Calculations on CsUZrTe5 (Pmma) (+2.25% shear strain between [001] and [010]) with r²SCAN (remark: doubtful) yield a total magnetic moment per atom of 0.3 μB per atom.

Calculations on rhombohedral Mg2GdPt9 (R-3m) with HSE06 yield a total magnetic moment per atom of 0.6 μB per atom.

With r²SCAN, we obtain for trigonal Bi2CN2O2 (P-3m1) (ε_biax = +2.4% in the (10-10) plane) a cell volume per atom of 16 Å^3/atom.

Calculations on BeCd3S4 (I-42m) (+2% uniaxial strain along [110]) with PET-OMAD-S (machine-learned potential) yield a cell volume per atom of 22 Å^3/atom.

With r²SCAN, we obtain for orthorhombic Mg3Pt3Zn2 (Immm) a calculated band gap of 0.0 eV.

With r²SCAN, we obtain for rhombohedral Mg2Be2ZnTe5 (R3m) (at 2 gigapascals) a cell volume per atom of 22 Å^3/atom.

With RPA@r2SCAN, we obtain for PtPd2Tl (P4/mmm) a formation energy of -0.2 eV per atom.

Calculations on Co3Al2 (P4/mmm) (+0.5% biaxial strain in the (001) plane) with SevenNet-0 (machine-learned potential) yield a cell volume per atom of 12 Å^3/atom.